DFT results

HSE06 gives a Si dangling bond (backed by three C) with added O near the interface of SiO2 on the polar faces of 4H-SiC (model 3) (0.7 Å into the 4H-SiC from interface 1, the Si face, (0001), of 4H-SiC against SiO2) (remark: one site in one model; a lower structure may be missing; the passivant also bonds to other atoms; the defect moves or rebonds away from this site; this method missed its lab check) a defect level (+1/0) above EV of 4H-SiC of 0.09 eV.